Ba2 Mg1 O3 (Immm) | DFT-HSE06 | calculated Eg (direct): 3.518 eV
Al1 Ba1 Pd1 Zn1 (R3m) | HSEsol+SOC | near-Fermi-level density of states (DOS, window half-width ≈ 0.2 eV): 0.553 states/eV per atom | average electron speed at the Fermi level: 5.852 10⁵ m/s
ZnPbP2 (I-42d) | DFT (LDA) | V/N: 22.6 Å³ per atom
F6 Pb1 Rh1 (R3̄) | DFT-r2SCAN | near-Fermi-level density of states (DOS, window half-width ≈ 0.2 eV): 0.696 states/eV per atom | electron spin polarization in an energy window around EF: -98.74 % | maximum local spin moment: 0.568 Bohr magnetons
V3Mo2 (Fmmm) | DFT-PBEsol | near-Fermi-level density of states (DOS, window half-width ≈ 0.4 eV): 1.031 states/eV per atom | highest Γ-point phonon frequency of the simulation cell: 295.4 1/cm
Cu1 F3 (P6₃22), (101̄0) in-plane biaxial strain of -2% | DFT-PBEsol | min. optical phonon freq. at Γ (imag. as negative): 160.7 1/cm
La1 Si2 Zn2 (P4/mmm), cell parameters taken from Mg₂LaSi₂ | DFT-r2SCAN (remark: doubtful) | ρ0λ along c: 23.08 10⁻¹⁶ Ω m²
Al2 As3 Ga1 (R3), cell parameters taken from Al₂GaP₃ | DFT-r2SCAN | εs: 10.2